{"formula": "(101)-oriented α-cristobalite SiO₂ with a single-silanol surface concentration of 4.9 × 10¹⁴ cm⁻²", "case": "C atom (in C7H9O3Ru; bonded to 2 H and 2 C) of the adsorbed product of the step O-Ru(EtCp)* + O3 → O-Ru(EtCpO3)* (earlier: Ru(EtCp)(dmpd) binds at O-H and loses dmpd as Hdmpd; dmpd = 2,4-dimethylpentadienyl), 0.61 nm⁻² coverage", "xc": "HSE06 ΔSCF on r²SCAN+rVV10 geometries", "remark": "not checked against measurements; the product may have lower forms", "core-level C 1s binding-energy shift (relative to C bonded to 2 H and 2 C in gaseous Ru(EtCp)(dmpd)) [eV]": -0.09}
{"formula": "α-Al₂O₃", "case": "pair made of a vacancy on the oxygen sublattice and a hafnium substitutional on aluminum, charge -1, spin 1, about C1 symmetry, nucleus: Al with 5 O at 1.83 to 2.07 Å, 2.65 Å from the atom with the most spin, mean of 2 alike", "xc": "HSE06", "remark": "the ground state is unsure; the isotropic part lacks core polarization", "²⁷Al isotropic hyperfine coupling constant [MHz]": 151, "b(²⁷Al) = (A_∥ − A_iso)/2 [MHz]": 8.50}
{"formula": "bare β-Ga₂O₃ (010) surface", "case": "surface O atom (bonded to 4 Ga; 1.6 Å below the adsorbate-free surface's top heavy atom) beside reacted H2 (split into H (on Ga) and H (on O)), 0.73 nm⁻² coverage", "xc": "PBEsol ΔSCF on r²SCAN+rVV10 geometries", "remark": "its lab check passed, but had no case like this; the surface is metastable, as it has a lower form; other products may be lower", "O 1s BE (vs. E_vac of the adsorbate-free surface, one-point calibration to experiment) [eV]": 536.83, "O 1s binding energy shift relative to the substrate peak [eV]": 0.41}
{"formula": "gaseous Te(CF3)2", "case": "name: bis(trifluoromethyl)tellurium", "xc": "binary-encounter-Bethe (BEB) theory on G0W0 levels//ωB97X-D3(BJ)", "remark": "not checked against measurements", "electron energy at the peak of the ionisation cross section [eV]": 100}
{"formula": "a-In-Zn-O (cation ratio In:Zn = 1:2)", "case": "O atom (bonded to 1 In and 3 Zn; 3.75 Å from the defect) at an O vacancy (charge +2; the missing O was bonded to 1 In and 3 Zn; nearest metals Zn at 2.5 Å, In at 2.8 Å, Zn at 2.9 Å, Zn at 3.0 Å and Zn at 3.1 Å)", "xc": "LAK on r²SCAN geometries", "remark": "such values missed their lab check; a learned potential made the glass", "¹⁷O quadrupolar coupling constant C_Q [MHz]": -1.88}
{"formula": "splitting of IrCl(CO)₃* into IrCl(CO)₂* and CO* on the (111) face of iridium with preadsorbed silicon at 7.8 × 10¹⁴ cm⁻²", "case": "1.03 nm² of surface per periodic cell", "xc": "r²SCAN+rVV10//rev-vdW-DF2", "remark": "the same calculation in rev-vdW-DF2 missed its lab check on clean surfaces' barriers; a bond is so stretched that an adsorbate may be little more than its pieces; it may split as it lands; the barrier may be far too high, as the path may not begin at the reactant's lowest pose; only an estimate, as no saddle converged", "activation energy from the adsorbed reactant [eV]": 0.65}
{"formula": "adsorbate-free m-ZrO₂(1̄11)", "case": "etch step *ZrF + HF(g) → *ZrF-F + H (on 1 O), where F is shared with Zr (HF splitting its H-F bond; once the site has reacted with 1 HF), simulation cell with a 1.33 nm² cross-section parallel to the surface", "xc": "RPBE//r²SCAN+rVV10", "remark": "not checked against measurements", "energy of adsorption before the reaction step (negative if bound) [eV]": -0.63, "reaction energy relative to the separated reactants [eV]": -0.77}
{"formula": "ZrO₂, tetragonal, S.G. P42/nmc, cation sites 3.12% La and 3.12% V", "case": "fully relaxed, single Zr₃₀LaVO₆₄ SQS", "xc": "r²SCAN+rVV10", "remark": "not checked against measurements", "⟨ε_∞⟩": 5.13}
{"formula": "reaction Rh(acac)(cod)* → Rh(CH3C(O)CHC(CH2)O)(cod)* + H* on Rh(211) precovered with 11.2 H per nm²", "case": "1.78 nm² cell, acac: acetylacetonate, cod: 1,5-cyclooctadiene", "xc": "RPBE//rev-vdW-DF2", "remark": "any barrier to entering the layer is left out", "E_a,app (from the gas-phase reactant) [eV]": 1.62}
{"formula": "rearranged bare-surface C54-TiSi₂(001) with 3.8 I atoms per nm² adsorbed", "case": "simulation cell with a 1.57 nm² cross-section parallel to the surface", "xc": "r²SCAN+rVV10", "remark": "a rebuilt layer, which a real surface needn't reach; r2SCAN+rVV10's magnetism here may be an artefact", "back bonds broken per computational cell": 15}
{"formula": "ZnO (zinc oxide)", "case": "palladium substitutional on zinc, charge 0, spin 1, about Cs symmetry, nucleus: O with 3 Zn at 1.93 to 1.97 Å and 1 Pd at 2.13 Å, 2.13 Å from the atom with the most spin, mean of 2 alike", "xc": "PBEsol on HSE06 geometries", "¹⁷O isotropic hyperfine coupling constant [MHz]": -8.27, "¹⁷O dipolar hyperfine coupling T (A∥ = a_iso + 2T) [MHz]": -6.88, "¹⁷O nuclear quadrupole coupling e²Qq/h [MHz]": -0.90, "Voronoi spin population of the atom [electrons]": 0.121}
{"formula": "a-In-Zn-O (cation ratio In:Zn = 1:5)", "case": "O atom (neighbours Zn at 1.90 Å (which has 3 O), Zn at 1.92 Å (4 O), Zn at 2.01 Å (4 O), Zn at 2.04 Å (4 O); 2.4 Å from the defect) at an O vacancy (charge +2; the missing O was bonded to 4 Zn; nearest metals Zn at 1.9 Å, Zn at 2.3 Å, Zn at 2.3 Å, Zn at 2.6 Å and Zn at 3.1 Å)", "xc": "LAK with a full core hole on r²SCAN geometries", "remark": "such values missed their lab check; a learned potential made the glass", "oxygen K-edge absorption threshold shift ΔE relative to the same atom in the absence of the defect [eV]": 0.09, "shift in the center of gravity of the O K-edge absorption relative to the same atom without the defect [eV]": 0.10}
{"formula": "Ti(N(CH3)2)2Cl2 adsorbed on Al-terminated Al3Ti(110) precovered with 17.1 Al per nm²", "case": "1.4 nm² of surface per periodic cell", "xc": "rev-vdW-DF2", "sum of net atomic Bader charges over the adsorbate [e]": -0.85, "change in surface work function after adsorption [eV]": -0.72, "highest harmonic vibrational frequency of the adsorbate [cm-1]": 3031}
{"formula": "third transition state (TS3) in the aqueous cleavage of the Si-Si bond of Si(OH)₃-SiH(SiH₃)₂, a cluster model of silicon, by HF₂⁻", "case": "3 further explicit waters, etchant at 1 mol/L, associative path; at this point: H transfer", "xc": "ωB97M-V/SMD//B3LYP-D4", "IAO-derived charge of the silicon center [e]": 1.99, "IAO atomic charge on the departing Si atom [e]": -0.30}
{"formula": "CH2CH(CH2)N adsorbed on Al-terminated NiAl(100)", "xc": "RPBE//rev-vdW-DF2", "remark": "the same calculation in rev-vdW-DF2 missed its lab check", "E_form (ref. CH₄(g), NH₃(g), H₂(g)) [eV]": 2.35}
{"formula": "ordered Ga₀.₈₇₅Al₀.₁₂₅As", "sg": "F4̄3m, cubic", "case": "magnesium substitutional on aluminum, chemically ordered alloy", "xc": "r²SCAN with HSE06 band edges", "remark": "this method missed its lab check", "most positive thermodynamically stable charge state [e]": 0.00, "lowest value of q among the stable charge states [e]": -1}
{"formula": "m-HfO₂", "case": "pair made of an oxygen self-interstitial and a tin substitutional on hafnium, charge -1, spin 1/2, about C1 symmetry, nucleus: O with 1 O at 2.04 Å and 3 Hf at 2.08 to 2.20 Å, 2.04 Å from the atom with the most spin", "xc": "r²SCAN on HSE06 geometries", "remark": "this charge is never the stable one", "¹⁷O nuclear quadrupole coupling e²Qq/h [MHz]": -3.94, "Voronoi spin population of the atom [electrons]": 0.374}
{"formula": "GaN (gallium nitride)", "case": "pair made of a phosphorus substitutional on nitrogen and an arsenic substitutional on nitrogen, charge +1, spin 1/2, about C1 symmetry, nucleus: N with 4 Ga at 1.92 to 1.97 Å, 3.32 Å from the atom with the most spin", "xc": "PBEsol on HSE06 geometries", "a_iso(¹⁴N) [MHz]": 9.12, "axial part b of the ¹⁴N hyperfine interaction (A∥ = a_iso + 2b) [MHz]": 3.22, "quadrupolar coupling constant C_Q for nitrogen-14 [MHz]": 0.28, "Voronoi spin population of the atom [electrons]": 0.065}
{"formula": "cubic perovskite SrTiO₃", "case": "interstitial argon atom", "xc": "r²SCAN with HSE06 band edges", "remark": "the carriers may be the host's own; a lower state may be missing; the guest may have taken a host atom's site", "zero-phonon line (ZPL) for electron capture at q = +1 [eV]": 1.92, "Franck-Condon shift d_FC for capture of an electron by a center of charge +1 [eV]": 1.64, "mean energy of the phonons coupled to electron capture by a center of charge +1 [meV]": 70, "lower-bound estimate of the Huang–Rhys parameter S for electron trapping in charge state +1": 23.2, "classical barrier for nonradiative electron capture in the +1 charge state [eV]": 0.01}
{"formula": "gaseous Ir(NH2)3", "case": "name: triamidoiridium", "xc": "binary-encounter-Bethe (BEB) theory on G0W0 levels//ωB97X-D3(BJ)", "remark": "not checked against measurements", "σ_max (total electron-impact ionization) [Å²]": 17.4, "electron energy at the peak of the ionisation cross section [eV]": 70}
{"formula": "amorphous oxide with a metal composition of In:Ga:Zn = 2:3:1", "case": "O atom (bonded to 1 In, 2 Ga and 1 Zn; 2.51 Å from the defect) at an O vacancy holding one H (charge -1; as H on metal; the missing O was bonded to 2 In, 1 Ga and 1 Zn; nearest metals In at 1.7 Å, Zn at 2.2 Å, Ga at 2.3 Å, In at 3.1 Å and Ga at 3.4 Å)", "xc": "r2SCAN", "remark": "such values missed their lab check; a learned potential made the glass; it may ionize in a larger cell; metals trap two of the electrons, and in HSE06 such forms are almost never as stable as charge +1", "¹⁷O quadrupolar coupling constant C_Q [MHz]": 2.18, "electric-field-gradient (EFG) asymmetry η": 0.86}
{"formula": "fcc Cu Σ7(321)[1̄11] symmetric tilt GB with F solute", "case": "substituted for Cu, areal solute concentration 1.05 atoms/nm²", "xc": "r²SCAN + Landauer transport", "remark": "this method missed its lab check on pure metals' clean boundaries; may not be converged", "segregation-induced change in GB specific resistance [fΩ m²]": 0.087, "specific resistance [fΩ m²]": 0.243, "mean electron reflectivity [%]": 21.8, "conductance per area from the Landauer formula [×10¹⁵ S/m²]": 0.8951}
{"formula": "amorphous In-Ga-Zn oxide (In:Ga:Zn = 4:1:1)", "case": "O atom (bonded to 1 In, 1 Ga and 1 Zn; 3.75 Å from the defect) at an O vacancy (charge +2; the missing O was bonded to 2 In, 1 Ga and 1 Zn; nearest metals Zn at 2.2 Å, Ga at 2.3 Å, In at 2.5 Å, In at 2.5 Å and Ga at 3.2 Å)", "xc": "r2SCAN", "remark": "not checked against measurements; a learned potential made the glass; includes a lasting rearrangement of the glass; without the cell's charged background, about 0.2 eV higher per unit of positive charge; with the core hole its sign may differ", "O 1s XPS binding energy shift (initial-state approximation) referenced to the mean of all O sites in the defect-free film [eV]": -0.27, "initial-state ΔBE(O 1s) vs. the same atom without the defect [eV]": -0.08}
{"formula": "clean (0001) surface of ruthenium", "case": "C atom (bonded to 3 H and C) of intact adsorbed HNEtMe, 0.99 nm⁻² coverage", "xc": "r²SCAN ΔSCF on r²SCAN+rVV10 geometries", "remark": "not checked against measurements", "core-level C 1s binding-energy shift (relative to C bonded to 3 H and C in gaseous HNEtMe, after adding the adsorbate-free surface's work function) [eV]": -0.85, "initial-state part of the C 1s shift (relative to C bonded to 3 H and C in gaseous HNEtMe, after adding the adsorbate-free surface's work function) [eV]": 1.66, "final-state (screening) part of the C 1s shift (relative to C bonded to 3 H and C in gaseous HNEtMe, after adding the adsorbate-free surface's work function) [eV]": -2.51}
{"formula": "the gas-phase protolysis Ru(CH2CHCH2)2(cod) + N2H4 → Ru(CH2CHCH2)(NH2NH)(cod) + CH3CHCH2", "case": "cod: 1,5-cyclooctadiene", "xc": "ωB97X-D3(BJ)", "Δ‡S at 298 K and 1 bar (singlet PES, referenced to separated reactants) [J/(mol K)]": -168.8, "ΔZPE‡ (singlet, relative to separated reactants) [kJ/mol]": -7.4}
{"formula": "w-AlN(0001) capacitor (Pt(111) electrodes, shorted, V = 0)", "case": "8 cation planes thick, fcc Pt strained to fit the film, abrupt single-domain model, with 1/3 N added for each outermost cation at its top interface, polarized toward the top interface", "xc": "RPBE on r²SCAN+rVV10 geometries", "remark": "not checked against measurements; an electrode reconstructed; an electrode reconstructed in the reference capacitor; includes any change in the interface's reconstruction", "nitridation energy of the stoichiometric interface (relative to N₂ at 0 K, uncorrected) [eV per N added]": 1.56}
{"formula": "NbSi₂ (niobium silicide)", "sg": "P6₂22, hexagonal", "case": "C40 structure, (0001)[1̄21̄0] shear, all other stress components relaxed", "xc": "PBEsol", "true shear stress at a shear strain of 21% [GPa]": 22.0, "true shear stress at a shear strain of 21.9% [GPa]": 21.8, "true shear stress at a shear strain of 22.8% [GPa]": 9.72, "true shear stress at a shear strain of 24.5% [GPa]": 7.33}
{"formula": "the gas-phase dissociative ionization e⁻ + VCpF → VF⁺ + Cp + 2 e⁻", "xc": "B2GP-PLYP-D3(BJ)//ωB97X-D3(BJ)", "remark": "not checked against measurements", "thermochemical threshold at 0 K [eV]": 11.96}
{"formula": "zinc-blende BN", "case": "molybdenum substitutional on boron, charge state +1, 2 unpaired electrons", "xc": "PBEsol (partly with r²SCAN force constants) + T-matrix", "remark": "not checked against measurements; the defect's scattering is probably a little low; a charged defect's resonance can depend on the cell's size; leaves out scattering by the defect's spin or reorientation; from a small supercell, whose images affect the defect strongly", "lowest phonon scattering resonance frequency (sharp or broad) from phase-shift analysis [THz]": 4.3}
{"formula": "gas-phase silylation MoCp2Cl2 + SiH4 → Mo(SiH3)CpCl2 + CpH", "xc": "transition-state theory with Eckart tunneling on PBE0-D3(BJ)//ωB97X-D3(BJ)", "remark": "not checked against measurements; needs a change of spin, so may be far slower; another path, which needs no crossing of spins, may set the rate", "decadic logarithm of the infinite-pressure rate coefficient in cm³ s⁻¹ molecule⁻¹ for the triplet route at 100 °C": -35.8, "decadic logarithm of the infinite-pressure rate coefficient in cm³ s⁻¹ molecule⁻¹ for the triplet route at 200 °C": -30.9, "decadic logarithm of the infinite-pressure rate coefficient in cm³ s⁻¹ molecule⁻¹ for the triplet route at 300 °C": -27.7, "decadic logarithm of the infinite-pressure rate coefficient in cm³ s⁻¹ molecule⁻¹ for the triplet route at 400 °C": -25.4}
{"formula": "β-Si3N4(0001) with 6.0 NH2 and 6.0 NH per nm²", "case": "C atom (in C12H29N3Ta; bonded to 3 H and C; one of 7 alike) of the adsorbed product of the step N-H* + Ta(NtBu)(NEt2)3 → N-Ta(NtBu)(NEt2)2* + HNEt2, coverage 0.67 per nm²", "xc": "PBEsol ΔSCF on r²SCAN+rVV10 geometries", "remark": "its lab check passed, but had no case like this; the product may have lower forms", "C 1s BE (vs. E_vac of the adsorbate-free surface, one-point calibration to experiment) [eV]": 288.99}
{"formula": "cyclo[CH₂CH₂CH₂CHCH](ads) → cyclo[CH₂CH₂CHCHCH](ads) + H(ads) on Ni/Si-terminated NiSi(010), axes ordered b < a < c", "xc": "RPBE//rev-vdW-DF2", "remark": "not checked against measurements", "ΔE_r (each adsorbed species calculated separately) [eV]": 0.40}